Si15N19 (C2/m) by r2SCAN meta-GGA → minimum energy separation to the next conduction band for states near the CBM 0.19 eV, smallest separation ΔE_min to the next band for near-edge hole states 0.57 eV, energy separation between the CBM and the opposite-spin conduction band edge 0.00 eV, depth of the highest opposite-spin valence state below the valence band maximum 0.00 eV
rock salt RbH (Fm-3m, cubic) by G0W0@r²SCAN, before the exciton → one-shot GW bandgap before subtracting the exciton binding energy 5.54 eV
AgS (silver sulfide) (P32, trigonal) by r2SCAN meta-GGA → average volume per atom 21.4 Å^3/atom
LiCeNS (P4/nmm, tetragonal) by the Wannier-Mott model (on r²SCAN's masses and permittivity) → excitonic binding energy EB from the Mott–Wannier model 0.128 eV, Wannier-Mott exciton radius 6.8 Å